{"formula": "TlP3O9", "sg": "Cc, #9", "xc": "r²SCAN", "volume [Å³ per atom]": 13.6}